First-principles data

## MgMoN2 (space group P-6m2)
PET-OMAD-S (machine-learned potential) results
formation energy: -0.6 eV per atom

## ScLa5As6 (space group C2/m)
PBEsol results
formation energy: -1.5 eV per atom

## CuHg7 (space group Cmmm)
PET-MAD-S 1.6 (machine-learned potential) results
formation energy: 0.1 eV per atom

## Ga8C4S2TeSe (space group Imm2)
PET-OMAD-S (machine-learned potential) results
formation energy: 0.3 eV per atom

## Hg4PbS3Se2 (space group C2/m)
N12 results
remark: doubtful: it includes the strain energy of another functional's geometry
formation energy: 0.0 eV per atom

## In2Al6As7Bi (space group P3m1)
SCAN+rVV10 results
formation energy: -0.4 eV per atom

## Mg4CdHgS6 (space group P2/m)
optB88-vdW results
formation energy: -1.3 eV per atom

## Pt3Ti2 (space group Immm)
PET-MAD-S 1.6 (machine-learned potential) results
formation energy: -1.0 eV per atom

## AgCaAs2 (space group P4/nmm)
PET-MAD-S 1.6 (machine-learned potential) results
remark: doubtful: it relaxed to a cell whose proportions differ from the given one's by over 8%
formation energy: -0.6 eV per atom

## Mn2Ag2AsS6 (space group C2/c)
HSE06 results
remark: doubtful: it includes the strain energy of another functional's geometry
formation energy: -0.3 eV per atom

## TaRh2B4 (space group Immm)
AM05 results
formation energy: -0.7 eV per atom

## Hg3MgSe4 (space group C2/m)
PBEsol results
formation energy: -0.4 eV per atom